DFT results

* AgRhF4 (C2/c): DFT (r2SCAN) electrons per atom (filled shells, Ag 4d) 9.9, band centre from the valence band top (filled shells, Ag 4d) -1.34 eV, electrons per atom (filled shells, Rh 4d) 7.1, band centre from the valence band top (filled shells, Rh 4d) -2.26 eV, electrons per atom (filled shells, F 2p) 5.6, band centre from the valence band top (filled shells, F 2p) -4.95 eV
* Cs2SbF5 (Cmcm, No. 63): DFT (r2SCAN) electrons per atom (filled shells, F 2p) 5.7, band centre from the valence band top (filled shells, F 2p) -3.09 eV
* LaY2Ni (Pnma, No. 62): DFT (r2SCAN) electrons per atom (filled shells, Ni 3d) 8.8, band centre from the Fermi level (filled shells, Ni 3d) -2.12 eV
* Np2Ir3Zn (R-3m, No. 166): DFT (r2SCAN) electrons per atom (filled shells, Zn 3d) 9.9, band centre from the Fermi level (filled shells, Zn 3d) -7.39 eV
* K3LuSi2O7 (P63/mmc): DFT (r2SCAN) electrons per atom (filled shells, Si 3p) 0.9, band centre from the valence band top (filled shells, Si 3p) -3.80 eV, electrons per atom (filled shells, O 2p) 5.2, band centre from the valence band top (filled shells, O 2p) -2.21 eV
* La4RuSe2S (P2/m, No. 10): r2SCAN+rVV10 electrons per atom (filled shells, Se 4p) 4.5, band centre from the Fermi level (filled shells, Se 4p) -4.01 eV, electrons per atom (filled shells, S 3p) 4.6, band centre from the Fermi level (filled shells, S 3p) -4.52 eV
* C11H9FN2O2 (P-1, No. 2): r2SCAN+rVV10 electrons per atom (filled shells, N 2p) 3.2, band centre from the valence band top (filled shells, N 2p) -5.64 eV, electrons per atom (filled shells, F 2p) 5.2, band centre from the valence band top (filled shells, F 2p) -6.05 eV
* YAuIn (P63/mmc, No. 194): DFT (r2SCAN) electrons per atom (filled shells, In 5p) 2.3, band centre from the Fermi level (filled shells, In 5p) -2.89 eV
* Ag2WTe4O12 (C2/c): DFT (r2SCAN) electrons per atom (filled shells, Ag 4d) 9.9, band centre from the valence band top (filled shells, Ag 4d) -1.12 eV, electrons per atom (filled shells, W 5d) 3.1, band centre from the valence band top (filled shells, W 5d) -4.87 eV, electrons per atom (filled shells, Te 5s) 1.4, band centre from the valence band top (filled shells, Te 5s) -8.53 eV
* MgHf3Co8 (P3m1, No. 156): DFT (r2SCAN) electrons per atom (filled shells, Hf 5d) 3.3, band centre from the Fermi level (filled shells, Hf 5d) -2.74 eV, electrons per atom (filled shells, Co 3d) 7.8, band centre from the Fermi level (filled shells, Co 3d) -2.64 eV
* CaIrGe2Si (I4mm, No. 107): DFT (r2SCAN) electrons per atom (filled shells, Si 3p) 2.9, band centre from the Fermi level (filled shells, Si 3p) -3.59 eV
* La9Ni5O19 (Fmm2, No. 42): r2SCAN+U electrons per atom (filled shells, O 2p) 4.9, band centre from the valence band top (filled shells, O 2p) -2.67 eV
* ZrIr4Ga3 (P4/mmm, No. 123): DFT (r2SCAN) electrons per atom (filled shells, Zr 4d) 2.9, band centre from the Fermi level (filled shells, Zr 4d) -3.77 eV, electrons per atom (filled shells, Ir 5d) 8.1, band centre from the Fermi level (filled shells, Ir 5d) -3.25 eV, electrons per atom (filled shells, Ga 4s) 1.0, band centre from the Fermi level (filled shells, Ga 4s) -8.21 eV
* Ba5PbI4 (I4/m): r2SCAN+rVV10 electrons per atom (filled shells, Ba 5p) 6.0, band centre from the Fermi level (filled shells, Ba 5p) -15.02 eV, electrons per atom (filled shells, Pb 6s) 1.8, band centre from the Fermi level (filled shells, Pb 6s) -8.12 eV, electrons per atom (filled shells, Pb 6p) 4.5, band centre from the Fermi level (filled shells, Pb 6p) -1.22 eV
* Y3ScIn (Cmcm): DFT (r2SCAN) electrons per atom (filled shells, In 5p) 2.7, band centre from the Fermi level (filled shells, In 5p) -1.73 eV
* Ag2SnBi (P4/mmm, No. 123): DFT (r2SCAN) electrons per atom (filled shells, Ag 4d) 9.8, band centre from the Fermi level (filled shells, Ag 4d) -5.10 eV, electrons per atom (filled shells, Sn 5s) 1.8, band centre from the Fermi level (filled shells, Sn 5s) -6.82 eV, electrons per atom (filled shells, Sn 5p) 2.7, band centre from the Fermi level (filled shells, Sn 5p) -3.34 eV
* YMnSi2 (Pnma, No. 62): DFT (r2SCAN) electrons per atom (filled shells, Y 4d) 2.3, band centre from the Fermi level (filled shells, Y 4d) -2.75 eV, electrons per atom (filled shells, Mn 3d) 5.8, band centre from the Fermi level (filled shells, Mn 3d) -2.48 eV, electrons per atom (filled shells, Si 3p) 3.0, band centre from the Fermi level (filled shells, Si 3p) -3.69 eV
* Ti6Sn2C (P-3m1, No. 164): DFT (r2SCAN) electrons per atom (filled shells, C 2p) 3.4, band centre from the Fermi level (filled shells, C 2p) -3.82 eV
* FeNi2GaN (P4/mmm): DFT (r2SCAN) electrons per atom (filled shells, Ga 4p) 2.5, band centre from the Fermi level (filled shells, Ga 4p) -4.09 eV, electrons per atom (filled shells, N 2p) 4.3, band centre from the Fermi level (filled shells, N 2p) -6.99 eV
* InSnMoO6 (P42nm, No. 102): r2SCAN+U electrons per atom (filled shells, In 5s) 0.5, band centre from the valence band top (filled shells, In 5s) -5.46 eV, electrons per atom (filled shells, In 5p) 0.7, band centre from the valence band top (filled shells, In 5p) -3.97 eV, electrons per atom (filled shells, Sn 5s) 0.6, band centre from the valence band top (filled shells, Sn 5s) -6.91 eV
* VCuGaAl (Pmmm, No. 47): DFT (r2SCAN) electrons per atom (filled shells, V 3d) 4.2, band centre from the Fermi level (filled shells, V 3d) -1.70 eV, electrons per atom (filled shells, Cu 3d) 9.7, band centre from the Fermi level (filled shells, Cu 3d) -3.67 eV, electrons per atom (filled shells, Ga 4s) 1.1, band centre from the Fermi level (filled shells, Ga 4s) -7.48 eV
* C13H8ClF2NO (P-1): r2SCAN+rVV10 electrons per atom (filled shells, N 2p) 3.8, band centre from the valence band top (filled shells, N 2p) -6.20 eV, electrons per atom (filled shells, Cl 3p) 5.1, band centre from the valence band top (filled shells, Cl 3p) -3.31 eV, electrons per atom (filled shells, F 2p) 5.3, band centre from the valence band top (filled shells, F 2p) -6.13 eV
* MnAlGe (Amm2): DFT (r2SCAN) electrons per atom (filled shells, Ge 4p) 2.8, band centre from the Fermi level (filled shells, Ge 4p) -3.96 eV
* Sc4BiPTe2 (P2/m, No. 10): DFT (r2SCAN) electrons per atom (filled shells, Sc 3d) 1.9, band centre from the Fermi level (filled shells, Sc 3d) -2.68 eV, electrons per atom (filled shells, Bi 6s) 1.6, band centre from the Fermi level (filled shells, Bi 6s) -11.49 eV, electrons per atom (filled shells, Bi 6p) 4.0, band centre from the Fermi level (filled shells, Bi 6p) -2.89 eV
* AgAu7Ga3 (C2/m, No. 12): DFT (r2SCAN) electrons per atom (filled shells, Ga 4p) 2.3, band centre from the Fermi level (filled shells, Ga 4p) -4.13 eV
* Na2NiSeS (Cmc21): DFT (r2SCAN) electrons per atom (filled shells, Ni 3d) 8.8, band centre from the valence band top (filled shells, Ni 3d) -1.36 eV, electrons per atom (filled shells, Se 4p) 4.9, band centre from the valence band top (filled shells, Se 4p) -2.96 eV, electrons per atom (filled shells, S 3p) 5.0, band centre from the valence band top (filled shells, S 3p) -3.07 eV
* LiPbPaS4 (Imma, No. 74): r2SCAN+rVV10 electrons per atom (filled shells, Pb 6s) 1.9, band centre from the valence band top (filled shells, Pb 6s) -6.13 eV, electrons per atom (filled shells, Pb 6p) 1.5, electrons per atom (filled shells, Pa 6d) 2.7, electrons per atom (filled shells, Pa 5f) 1.6, band centre from the valence band top (filled shells, Pa 5f) -1.54 eV
* NpIr5P2 (Immm): DFT (r2SCAN) electrons per atom (filled shells, Np 6d) 2.7, band centre from the Fermi level (filled shells, Np 6d) -3.67 eV, electrons per atom (filled shells, Np 5f) 4.0, band centre from the Fermi level (filled shells, Np 5f) -1.34 eV, electrons per atom (filled shells, Ir 5d) 7.8, band centre from the Fermi level (filled shells, Ir 5d) -3.64 eV
* Y3C2Sb (P63/mmc, No. 194): DFT (r2SCAN) electrons per atom (filled shells, Y 4d) 1.9, electrons per atom (filled shells, C 2p) 3.3, band centre from the Fermi level (filled shells, C 2p) -0.87 eV, electrons per atom (filled shells, Sb 5s) 1.7, band centre from the Fermi level (filled shells, Sb 5s) -9.10 eV, electrons per atom (filled shells, Sb 5p) 3.5
* Tl4Ta2S11 (P-1, No. 2): r2SCAN+rVV10 electrons per atom (filled shells, Tl 6s) 1.9, band centre from the valence band top (filled shells, Tl 6s) -4.17 eV, electrons per atom (filled shells, Tl 6p) 0.9, electrons per atom (filled shells, Ta 5d) 3.7, electrons per atom (filled shells, S 3p) 4.4, band centre from the valence band top (filled shells, S 3p) -3.04 eV
* Mg2GaAl (P4/mmm): DFT (r2SCAN) electrons per atom (filled shells, Ga 4s) 1.4, band centre from the Fermi level (filled shells, Ga 4s) -6.14 eV, electrons per atom (filled shells, Ga 4p) 2.9, band centre from the Fermi level (filled shells, Ga 4p) -3.05 eV, electrons per atom (filled shells, Al 3p) 2.7, band centre from the Fermi level (filled shells, Al 3p) -3.23 eV
* Cs2MoOS3 (Pnma, No. 62): r2SCAN+rVV10 electrons per atom (filled shells, S 3p) 4.7, band centre from the valence band top (filled shells, S 3p) -1.46 eV